SiH2I2* → SiH2I* + I* on Co/Si-terminated CoSi(100) with 0.6 iPr-dad per nm² (1.56 nm² cell, iPr-dad: 1,4-diisopropyl-1,4-diazabutadiene) was studied in r2SCAN+rVV10//rev-vdW-DF2 (remark: not checked against measurements; an adsorbed state may be short-lived; it may split as it lands; the energy of spin polarization is rev-vdW-DF2's; the slab's lower magnetic state isn't used), where its Δ_rE for separately adsorbed species equals -0.82 eV.

Within RPBE//r2SCAN+rVV10, the etch step (*Ge)GeF3 + F(g) → *Ge• + GeF4(g) (F• breaking the last Ge-Ge back bond; once the site has reacted with 2 F2) on Ge(110) whose top-layer Ge atoms each carry one F (1.36 nm² surface cell) (remark: not checked against measurements; other bonds change too) is found to have an E_rxn, isolated reactants to isolated products of -4.79 eV, an energy of reaction from the isolated reactants to the adsorbed products, without desorption of -4.35 eV and an energy of the desorbed gaseous product relative to its adsorbed state of -0.44 eV.

Within r2SCAN+rVV10//rev-vdW-DF2, CHOH(ads) → COH(ads) + H(ads) on Al/Cu-terminated θ-CuAl2(101) (remark: not checked against measurements) is found to have a Δ_rE for separately adsorbed species of 0.47 eV.

Within optB88-vdW//rev-vdW-DF2, the reaction CH3CHCH2* → CH3CCH2* + H* on Hf/N-terminated HfN(100) (remark: not checked against measurements) is found to have a Δ_rE for separately adsorbed species of 0.14 eV.